Computed values

Within LAK on r2SCAN geometries, an H atom (of a hydroxyl; nearest O at 1.007 and 1.53 Å; its O has Ga at 2.09 Å (which has 5 O), In at 2.23 Å (5 O), In at 2.35 Å (6 O)) at interstitial H (charge +1; as a hydroxyl; nearest metals Ga at 2.3 Å, In at 2.4 Å, In at 2.6 Å, Ga at 2.7 Å and In at 2.9 Å) in amorphous In-Ga oxide (In:Ga = 1:2) (remark: such values missed their lab check, which had only other elements; a learned potential made the glass) is found to have a ²H quadrupole coupling constant C_Q of 0.163 MHz and an electric-field-gradient (EFG) asymmetry η of 0.14.

An H atom (neighbours Ga at 1.58 Å (which has 3 O); nearest O at 2.58 and 2.62 Å) at an O vacancy holding one H (charge -1; as H on metal; the missing O was bonded to 1 Ga and 3 Zn; nearest metals Zn at 1.7 Å, Ga at 1.9 Å, Zn at 1.9 Å, Zn at 2.0 Å and Zn at 3.5 Å) in Ga-Zn-O in the amorphous phase (Ga:Zn at. ratio 1:2) was studied in HSE06 on r2SCAN geometries (remark: such values missed their lab check, which had only other elements; a learned potential made the glass; it may ionize in a larger cell; metals trap two of the electrons, and in HSE06 such forms are almost never as stable as charge +1), where its ²H quadrupole coupling constant C_Q equals 0.067 MHz and its electric-field-gradient (EFG) asymmetry η equals 0.05.

Within HSE06 on r2SCAN geometries, an H atom (of a hydroxyl; nearest O at 0.969 and 2.39 Å; its O has Zn at 2.00 Å (which has 4 O), In at 2.32 Å (6 O), In at 2.46 Å (6 O); H at 2.18 Å) at an O vacancy holding two H (charge +2; as one H on metal and a hydroxyl; the missing O was bonded to 1 In and 2 Zn; nearest metals Zn at 1.7 Å, In at 2.1 Å, Zn at 2.5 Å, In at 3.4 Å and In at 3.5 Å) in amorphous In-Zn oxide (In:Zn = 2:1) (remark: such values missed their lab check, which had only other elements; a learned potential made the glass) is found to have a ²H quadrupole coupling constant C_Q of 0.295 MHz and an electric-field-gradient (EFG) asymmetry η of 0.03.

An H atom (neighbours Ga at 1.61 Å (which has 4 O); nearest O at 2.43 and 2.59 Å) at an O vacancy with two H 3.9 and 4.1 Å away (charge 0; as two H on metals; the missing O was bonded to 3 Ga; the metals nearest to the vacant site are Ga at 2.1 Å, Ga at 2.1 Å, Ga at 2.8 Å, Ga at 2.9 Å and Ga at 2.9 Å) in In-Ga-O in the amorphous phase (In:Ga at. ratio 1:5) was studied in DFT-r2SCAN (remark: such values missed their lab check, which had only other elements; a learned potential made the glass; includes a lasting rearrangement of the glass), where its ²H quadrupole coupling constant C_Q equals 0.058 MHz and its electric-field-gradient (EFG) asymmetry η equals 0.17.

An H atom (neighbours Ga at 1.61 Å (which has 3 O), Ga at 1.95 Å (4 O); nearest O at 2.58 and 2.63 Å) at an O vacancy holding one H (charge +1; as H on metal; the missing O was bonded to 3 Ga; nearest metals Ga at 1.7 Å, Ga at 2.1 Å, Ga at 3.0 Å, Ga at 3.0 Å and Zn at 3.1 Å) in Ga-Zn-O in the amorphous phase (Ga:Zn at. ratio 2:1) was studied in HSE06 on r2SCAN geometries (remark: such values missed their lab check, which had only other elements; a learned potential made the glass), where its ²H quadrupole coupling constant C_Q equals 0.067 MHz and its electric-field-gradient (EFG) asymmetry η equals 0.31.

Within HSE06 on r2SCAN geometries, an H atom (neighbours Zn at 1.68 Å (which has 4 O), Ga at 1.73 Å (3 O); nearest O at 2.42 and 2.50 Å) at an O vacancy holding one H (charge -1; as H on metal; the missing O was bonded to 2 Ga and 1 Zn; nearest metals Ga at 1.5 Å, Ga at 1.5 Å, Zn at 2.1 Å, Zn at 3.5 Å and Zn at 3.6 Å) in amorphous indium gallium zinc oxide with an atomic ratio of In:Ga:Zn = 1:4:1 (remark: such values missed their lab check, which had only other elements; a learned potential made the glass; metals trap two of the electrons, and in HSE06 such forms are almost never as stable as charge +1) is found to have a ²H quadrupole coupling constant C_Q of 0.060 MHz and an electric-field-gradient (EFG) asymmetry η of 0.44.